Crystal; System; Functional; Remark; Result
amorphous SiO2 with 4.1 OH/nm²; "reaction O-H* + Mo(NtBu)2(NMe2)2 → O-Mo(NtBu)2(NMe2)* + HNMe2 (Mo(NtBu)2(NMe2)2 = bis(tert-butylimido)bis(dimethylamido)molybdenum) at a full inhibitor layer of bis(dimethylamino)dimethylsilane (bound by SiMe2(NMe2)2 + H* → SiC4H12N* + C2H7N; 2.1 per nm²), less one molecule per cell,, 1.45 nm² periodic slab model"; rev-vdW-DF2//r2SCAN+rVV10; "not checked against measurements; from a constrained structure, not a true saddle; one patch of a glass that a learned potential made; the reference layer relaxed to a lower form; the slab has a lower form"; "transition-state energy relative to the separated reactants -0.32 eV; activation energy from the adsorbed state 0.50 eV"
bare Ru(0001); "reaction [C4H11O3P]* + Ru(dmbd)(CO)3 → [C4H11O3P]Ru(dmbd)(CO)2* + CO (Ru(dmbd)(CO)3 = tricarbonyl(2,3-dimethylbutadiene)ruthenium) at a full inhibitor layer of butylphosphonic acid (bound by BuPO3H2 → PC4H10O3* + ½ H2; 5.7 per nm²), 1.57 nm² cell"; rev-vdW-DF2//r2SCAN+rVV10; "not checked against measurements; from a constrained structure, not a true saddle; the reference layer relaxed to a lower form"; "transition-state energy relative to the separated reactants 6.68 eV; activation energy from the adsorbed state 7.12 eV"
a-Si3N4 with 4.3 NH2/nm² and 4.3 NH/nm²; "reaction N-H* + MoCl5 → N-MoCl4* + HCl at a full inhibitor layer of trichloro(propyl)silane (bound by Si(nPr)Cl3 + H* → SiC3H7Cl2* + HCl; 2.6 per nm²), less one molecule per cell,, 1.16 nm² periodic slab model"; optB88-vdW//r2SCAN+rVV10; "not checked against measurements; from a constrained structure, not a true saddle; its edge-sharing tetrahedra may be unusually reactive; one patch of a glass that a learned potential made; the slab has a lower form"; "transition-state energy relative to the separated reactants 0.35 eV; activation energy from the adsorbed state 1.16 eV; ΔETS = ETS(with inhibitor) − ETS(without inhibitor), best site on each surface 1.37 eV"